Hg₅Se₄Te [No. 119] by LDA => volume 29.3 Å3/atom
ZnTeO₄ [No. 13] by PBEsol (remark: doubtful: it includes the strain energy of another functional's geometry) => formation energy -0.90 eV atom⁻¹
LaCrZn₄ [No. 189] by PBE => volume 19.1 Å3/atom
In3ScO6 [R3] by BLYP => computed energy band gap 2.28 eV
In2AlP2As [P3m1] by r²SCAN => volume 24.8 Å3/atom
rock-salt hafnium monocarbide [No. 225] by PBE => density of states within about 0.2 eV of the Fermi energy 0.140 states/eV per atom, shear modulus (VRH average) 182.8 GPa, Young's modulus E in the Hill approximation 437.9 GPa, c11 515.7 GPa, c12 104.3 GPa, c44 169.0 GPa [experimental value: shear modulus 193 GPa (300 K), Young's modulus 464 GPa, C11 500 GPa (B1 NaCl, 298 K), C12 114 GPa (B1 NaCl, 298 K), C44 180 GPa (B1 NaCl, 298 K)]
wurtzite AlAs [P63mc], +3.6% biaxial strain in the (10-10) plane by PBEsol (remark: doubtful) => static dielectric constant 12.3 [experimental value: unstrained AlAs (F-43m): static permittivity 10.06 (300 K)]
germanium carbide [No. 156], -1.5% (0001) biaxial strain by MACE-MPA-0 (machine-learned potential) => total energy per atom referenced to zero strain 7.482 meV per atom, half-trace of the in-plane stress tensor (compression negative) -6.476 GPa
Fe₂CuPtB₄ [No. 6] by PBEsol => density of states within about 0.2 eV of the Fermi energy 0.474 states/eV per atom, spin polarization near E_F -3.97 %, maximum site-projected spin moment 0.612 Bohr magnetons
LiYSeTe [No. 156] by MACE-MPA-0 (machine-learned potential) => lowest zone-center optical phonon frequency (negative if imaginary) 84.24 1/cm
NbTaC2 [P4/mmm] by LDA => volume 10.8 Å3/atom
Al₂B₃N₂P₃ [No. 8], +1.5% axial strain in the [010] direction by LDA => longest N bond length in the first coordination shell 1.917 angstrom, ⟨ε_⊥⟩ -0.264 %